Formula; Symmetry; Case; Method; Remark; Result
InGaZnO₄ (amorphous, 6.9 surface OH per nm²); -; "surface O atom (bonded to Ga and In, and to Ti of the adsorbate; 0.4 Å below the adsorbate-free surface's top heavy atom) beside the adsorbed product of the step O-H* + Ti(NMe2)4 → O-Ti(NMe2)3* + HNMe2, adsorbate coverage of 0.86 per nm²"; r2SCAN on r2SCAN+rVV10 geometries; "one small patch, and a learned potential made the glass; the surface is metastable, as it has a lower form; the product may have lower forms"; "Bader charge of O (ground state) -1.24 e; Bader charge of O (with the core hole, counting its charge) -0.78 e"
clean α-Al₂O₃(0001); -; "O atom (in CHO2; bonded to C; accepting an H bond from O) of reacted HCOOH (split into CHO2 (on Al) and H (on O)), adsorbate coverage of 0.73 per nm²"; r2SCAN on r2SCAN+rVV10 geometries; other products may be lower; "Bader charge of O (ground state) -1.23 e; Bader charge of O (with the core hole, counting its charge) -0.69 e; adsorbate's gain of Bader electrons with the core hole (which overstates the charge transfer) 0.12"
amorphous Si3N4 with 4.3 NH2 and 4.3 NH per nm²; -; "O atom (bonded to C and Hf; accepting an H bond from N; one of 3 alike) of intact adsorbed Hf(OMe)4, coverage 0.86 per nm²"; r2SCAN on r2SCAN+rVV10 geometries; "one small patch, and a learned potential made the glass; the surface is metastable, as it has a lower form"; "Bader charge of O (ground state) -1.24 e; Bader charge of O (with the core hole, counting its charge) -0.71 e; adsorbate's gain of Bader electrons with the core hole (which overstates the charge transfer) 0.14; range of the initial-state O 1s shifts over the like atoms (highest less lowest) 0.18 eV"
hydroxylated monoclinic HfO2(-111), with 2.3 terminal OH and 2.3 bridging OH per nm²; -; "O atom (in C9H24HfN3O3; bonded to O and C, and to Hf of the surface) of the adsorbed product of the step O-Hf(NEtMe)3* + O3 → O-Hf(NEtMe)2(NMeCHMe-OOOH)* (earlier: Hf(NEtMe)4 binds at O-H and loses NEtMe as HNEtMe), coverage 0.76 per nm²"; r2SCAN on r2SCAN+rVV10 geometries; "the product may have lower forms; less sure, as electrons probably drifted into a level that the hole pulls down"; "Bader charge of O (with the core hole, counting its charge) -0.36 e; adsorbate's gain of Bader electrons with the core hole (which overstates the charge transfer) 0.23"
alpha-quartz SiO₂; -; C(O)-Naᵢ, charge -1, atom: O with 1 Si at 1.55 Å and 1 Na at 2.17 Å, 1.8 Å from the defect; r2SCAN; -; "Bader charge of O (ground state) -1.57 e; change in the Bader charge of O (from the perfect crystal) 0.06 e"
TiN(111)/Hf₀.₅Zr₀.₅O₂ (orthorhombic)/TiN(111) + 5.6 O/nm²; -; "O atom (bonded to 3 Ti at 2.19 to 2.21 Å and 2 Zr at 2.32 to 2.39 Å; 3.0 Å from the defect's centre; 1.4 Å outside the electrode's outer plane that the polarization points away from) at C on O's site (1.4 Å outside the electrode's outer plane that the polarization points away from) in a stack"; r2SCAN; "one small model of the interface; the oxide has a head-to-head domain wall"; Bader charge of O (ground state) -1.43 e
HfSiO₄; I4₁/amd; V(O)-V(Si), charge -2, atom: O with 2 Hf at 1.96 Å, 1.8 Å from the defect; r2SCAN; -; "Bader charge of O (ground state) -1.17 e; change in the Bader charge of O (from the perfect crystal) 0.31 e"
zircon (ZrSiO₄); -; V(O)-V(Zr), defect charge of -2; r2SCAN; -; Bader charge of O (one atom 5.2 Å from the defect's centre) -1.62 e
clean (100) surface of MgO; -; "surface O atom (bonded to 5 Mg, and to O of the adsorbate; 0.1 Å below the adsorbate-free surface's top heavy atom) beside adsorbed atomic O, adsorbate coverage of 0.71 per nm²"; r2SCAN on r2SCAN+rVV10 geometries; less sure, as electrons probably drifted into a level that the hole pulls down; Bader charge of O (with the core hole, counting its charge) -0.57 e
rutile SnO2; P42/mnm; Y on Sn's site, charge -1, atom: O with 2 Sn at 2.00 to 2.02 Å and 1 Y at 2.21 Å, 2.2 Å from the defect; r2SCAN; -; "Bader charge of O (ground state) -1.33 e; change in the Bader charge of O (from the perfect crystal) -0.04 e"
(100)-oriented Si₀.₅Ge₀.₅ in the 2×1 dimer reconstruction with one chemisorbed H at every dimer atom; -; "O atom (in C4H12HfO4; bonded to C and Hf, and to Si of the surface) of reacted Hf(OMe)4 (inserted into a surface Ge-Si bond), adsorbate coverage of 0.82 per nm²"; r2SCAN on r2SCAN+rVV10 geometries; "one random arrangement of the alloy; other products may be lower"; "Bader charge of O (ground state) -1.40 e; Bader charge of O (with the core hole, counting its charge) -0.83 e; adsorbate's gain of Bader electrons with the core hole (which overstates the charge transfer) 0.20"
bare TiN(100); -; "O atom (bonded to C; 6.2 Å above the adsorbate-free surface's top heavy atom) of intact adsorbed Mo(CO)6, coverage 0.86 per nm²"; r2SCAN on r2SCAN+rVV10 geometries; a charge-transfer final state, so the main line may lie higher; "Bader charge of O (with the core hole, counting its charge) -0.74 e; adsorbate's gain of Bader electrons with the core hole (which overstates the charge transfer) 0.95"
(0001) face of ruthenium with 25% of its hcp hollows filled by oxygen in a 2×2 superstructure; -; "surface O atom (bonded to 3 Ru, and to Si of the adsorbate; 0.2 Å above the adsorbate-free surface's top heavy atom) beside reacted SiHMe3 (split into C3H9Si (on O) and H (on Ru)), adsorbate coverage of 0.99 per nm²"; r2SCAN on r2SCAN+rVV10 geometries; other products may be lower; "Bader charge of O (ground state) -1.30 e; Bader charge of O (with the core hole, counting its charge) -0.87 e"
diamond-cubic Ge; Fd-3m; O on Ge's site, at the measured lattice, charge 0, atom: O with 2 Ge at 1.85 Å, part of the defect; r2SCAN; -; Bader charge of O (ground state) -1.21 e
Si(100)-(2×1) with every dimer capped by one NH₂ and one H, the NH₂ groups aligned on one side of the row; -; "O atom (in C5H8O2; bonded to C, and to Si of the surface; accepting an H bond from O) of reacted acetylacetone (enol) (inserted into a surface Si-Si bond), adsorbate coverage of 0.85 per nm²"; r2SCAN on r2SCAN+rVV10 geometries; other products may be lower; "Bader charge of O (ground state) -1.41 e; Bader charge of O (with the core hole, counting its charge) -0.84 e; adsorbate's gain of Bader electrons with the core hole (which overstates the charge transfer) 0.29"
TiN(001)/amorphous HfO₂/TiN(001) with an excess of 5.2 O atoms nm⁻²; -; "O atom (bonded to 3 Hf at 2.04 to 2.18 Å; 2.5 Å from the defect's centre; 4.4 Å into the amorphous HfO2 from the electrode's outer plane) at interstitial O (4.3 Å into the amorphous HfO2 from the electrode's outer plane) in a stack"; r2SCAN; "one small model of the interface; the stack has a lower, rebuilt form; includes a wider rearrangement of the stack; atoms move off their sites"; "Bader charge of O (ground state) -1.33 e; gain of electrons on the atom with a core hole (in the bands within about 1 eV of the Fermi level) 0.00"
monoclinic ZrO₂; -; Hᵢ-Oᵢ, charge -1, atom: O with 3 Zr at 2.09 to 2.14 Å and 3 O at 2.32 to 2.63 Å, 2.3 Å from the defect; r2SCAN; -; "Bader charge of O (ground state) -1.28 e; change in the Bader charge of O (from the perfect crystal) 0.02 e"
hydroxyl-terminated beta-Ga₂O₃ (010) surface carrying 5.8 OH/nm² at terminal sites and 5.8 OH/nm² at bridging sites; -; "surface O atom (bonded to H and 2 Ga; donating an H bond to O; 1.7 Å below the surface's top heavy atom; one of 8 alike)"; r2SCAN on r2SCAN+rVV10 geometries; -; "Bader charge of O (ground state) -1.30 e; Bader charge of O (with the core hole, counting its charge) -0.81 e; range of the initial-state O 1s shifts over the like atoms (highest less lowest) 0.20 eV"
(010)-oriented monoclinic ZrO₂ between two (001)-oriented TiN electrodes with O added at an areal density of 5.5 nm⁻²; -; "O atom (bonded to 3 Ti at 1.88 to 2.05 Å; bonded to the added Ti; 1.8 Å into the monoclinic ZrO2(010) from the electrode's outer plane) at Ti on Zr's site (3.0 Å into the monoclinic ZrO2(010) from the electrode's outer plane) in a stack"; r2SCAN; one small model of the interface; "Bader charge of O (ground state) -1.14 e; gain of electrons on the atom with a core hole (in the bands within about 1 eV of the Fermi level) 0.00"
HfZrO4; Pc; Ti on Hf's site, polar orthorhombic phase, Hf and Zr in alternate (001) planes, charge 0, atom: O with 1 Ti at 1.87 Å, 1 Hf at 2.21 Å and 1 Zr at 2.26 Å, 1.9 Å from the defect; r2SCAN; -; "Bader charge of O (ground state) -1.24 e; change in the Bader charge of O (from the perfect crystal) 0.08 e"
gaseous (cyclopentadienyl)trimethoxotitanium (TiCp(OMe)3); -; "O atom (bonded to C and Ti; one of 3 alike), isolated molecule"; r2SCAN on r2SCAN+rVV10 geometries; -; "Bader charge of O (ground state) -1.16 e; Bader charge of O (with the core hole, counting its charge) -0.69 e; range of the initial-state O 1s shifts over the like atoms (highest less lowest) 0.21 eV"
(0001) face of wurtzite-structure ZnO after hydroxylation, carrying 5.6 OH bridges per nm²; -; "surface O atom (bonded to H and Zn, and to W of the adsorbate; 0.8 Å above the adsorbate-free surface's top heavy atom) beside the adsorbed product of the step O-H* + WF6 → O-WF5* + HF, adsorbate coverage of 0.92 per nm²"; r2SCAN on r2SCAN+rVV10 geometries; "the slab has an unscreened polarization field; the product may have lower forms; less sure, as electrons probably drifted into a level that the hole pulls down"; Bader charge of O (with the core hole, counting its charge) -0.80 e